Calculated properties

1. beta-N4Si3, Ta_i, charge 0, spin 1/2, about S6 symmetry, nucleus: Si with 4 N at 1.74 to 1.76 Å, 2.76 Å from the atom with the most spin, mean of 6 alike: hybrid DFT (HSE06) Voronoi spin population of the atom 0.000 electrons
2. α-quartz O2Si, C_Si–Ga_Si complex, charge 0, spin 1/2, about C1 symmetry, nucleus: Si with 4 O at 1.61 to 1.62 Å, 3.52 Å from the atom with the most spin: r²SCAN on HSE06 geometries Voronoi spin population of the atom 0.000 electrons
3. c-Si, Fe_Si, charge 0, spin 2, about Cs symmetry, nucleus: Si with 4 Si at 2.34 to 2.36 Å, 3.92 Å from the atom with the most spin, mean of 3 alike: PBEsol on HSE06 geometries (remark: not a gapped ground state in this method) Voronoi spin population of the atom 0.032 electrons
4. N2OSi2 (No. 36), V_N–V_Si complex, charge +1, spin 1, about C1 symmetry, nucleus: Si with 1 O at 1.62 Å and 3 N at 1.72 to 1.74 Å, 1.72 Å from the atom with the most spin, mean of 2 alike: hybrid DFT (HSE06) Voronoi spin population of the atom 0.006 electrons, Ns↑ − Ns↓ in the atom's PAW sphere -0.004 electrons, Np↑ − Np↓ in the atom's PAW sphere -0.007 electrons, integrated d spin density inside the atomic PAW sphere 0.007 electrons
5. bixbyite In2O3 (Ia-3), Co on In's site, charge +1, spin 1/2, on the In site with 6 O at a mean 2.18 Å, about S6 symmetry, nucleus: Co with 6 O at 1.94 Å, part of the defect and with the most spin: hybrid DFT (HSE06) Voronoi spin population of the atom 1.334 electrons, Ns↑ − Ns↓ in the atom's PAW sphere 0.012 electrons, Np↑ − Np↓ in the atom's PAW sphere 0.022 electrons, integrated d spin density inside the atomic PAW sphere 1.294 electrons
6. ZB AsGa, P_Ga, charge +1, spin 1/2, about C3v symmetry, nucleus: Ga with 4 As at 2.44 to 2.49 Å, 2.49 Å from the atom with the most spin, mean of 3 alike: hybrid DFT (HSE06) Voronoi spin population of the atom 0.004 electrons, Ns↑ − Ns↓ in the atom's PAW sphere -0.001 electrons, Np↑ − Np↓ in the atom's PAW sphere -0.001 electrons, integrated d spin density inside the atomic PAW sphere 0.003 electrons
7. zircon-type HfO4Si, V_Hf–V_O complex, charge -3, spin 1/2, about Cs symmetry, nucleus: Si with 3 O at 1.63 Å, with the most spin: hybrid DFT (HSE06) Voronoi spin population of the atom 0.622 electrons, Ns↑ − Ns↓ in the atom's PAW sphere 0.093 electrons, Np↑ − Np↓ in the atom's PAW sphere 0.148 electrons, integrated d spin density inside the atomic PAW sphere 0.022 electrons
8. monoclinic HfO2 (No. 14), Hf_i, charge -1, spin 1/2, about C1 symmetry, nucleus: Hf with 6 O at 2.11 to 2.50 Å and 3 Hf at 2.61 to 2.84 Å, part of the defect and with the most spin: DD-PBE0 on HSE06 geometries Voronoi spin population of the atom 0.230 electrons
9. 4H-CSi, B_i, 4H polytype, charge +2, spin 1/2, about C3v symmetry, nucleus: Si with 4 C at 1.88 to 1.91 Å, 3.93 Å from the atom with the most spin, mean of 3 alike: PBEsol on HSE06 geometries Voronoi spin population of the atom 0.005 electrons
10. zincblende GaP (No. 216), V_Ga–V_P complex, charge +2, spin 1, about Cs symmetry, nucleus: P with 4 Ga at 2.36 to 2.37 Å, 3.87 Å from the atom with the most spin: r²SCAN on HSE06 geometries Voronoi spin population of the atom 0.040 electrons
11. α-Al2O3, Cl_O–V_Al complex, charge -1, spin 1/2, about C1 symmetry, nucleus: Al with 6 O at 1.82 to 1.99 Å, 1.93 Å from the atom with the most spin: hybrid DFT (HSE06) Voronoi spin population of the atom -0.006 electrons, Ns↑ − Ns↓ in the atom's PAW sphere -0.003 electrons, Np↑ − Np↓ in the atom's PAW sphere -0.004 electrons, integrated d spin density inside the atomic PAW sphere -0.001 electrons
12. zincblende Si0.5Ge0.5 (No. 216), Fe_i, an ordered alloy, charge 0, spin 1, about Td symmetry, nucleus: Ge with 4 Si at 2.39 to 2.42 Å and 1 Fe at 2.80 Å, 2.8 Å from the atom with the most spin, mean of 6 alike: r²SCAN on HSE06 geometries Voronoi spin population of the atom -0.028 electrons